DFT results

- monoclinic ordered InP0.5Sb0.5 (Pm), neutral antisite In on the P sublattice (In_{P}) (site 2 of 3), vs. pure elements, 24 atoms/cell: PET-OMAD-S (machine-learned potential) formation energy 1.78 eV
- cubic La3LuAl4O12 (Im-3m): MS1 electron effective mass 0.52 electron masses
- rhombohedral In7P6As (R3m): PET-OMAD-S (machine-learned potential) elastic constant C44 26.48 GPa, Poisson's ratio (Hill average) 0.292, Vickers hardness (empirical estimate) 4.604 GPa
- rock salt niobium carbide (Fm-3m), La at the Nb position (La_{Nb}), 1 of 27 replaced: DFT-r2SCAN density of states within about 0.4 eV of the Fermi level 0.355 states/eV per atom
- trigonal RuAgCu2(11-20) surface (P3m1), t_film = 4.0 Å: DFT-HSE06 (remark: doubtful: it includes the strain energy of another functional's geometry) surface energy 1.41 J/m²
- trigonal HfP2O6F2 (P-3m1), 2D sheet, 3-layer-thick film: MGGAC ionization energy 8.71 eV
- Cd8S7Se (R3m), neutral S interstitial, 48-atom cell, from the pure elements: DFT (LDA) (remark: doubtful: it includes the strain energy of another functional's geometry) formation energy 1.24 eV
- monoclinic Mo4Pd5Pt3 (C2): EAM (force field) volume 15.5 Å³ per atom
- Ba2SrCaSe4 (P2/m): DD-r2SCANH calculated widest gap near the Fermi level 3.447 eV, calculated gap between filled and empty levels 3.447 eV
- orthorhombic Zr2AuHg (Fmmm): DFT-r2SCAN volume 20.3 Å³ per atom
- monoclinic Zr2Pt3Se10 (C2/m), 2D sheet, number of layers: 1: r2SCAN+D3(BJ) ionization energy 5.59 eV
- kotulskite (palladium monotelluride) (P63/mmc), (10-10) surface, t_film = 10.8 Å: DFT-r2SCAN mean distance to the nearest neighbour 2.757 Å, distance between the film's outermost nuclei 9.416 Å, shortest distance between two atoms 2.739 Å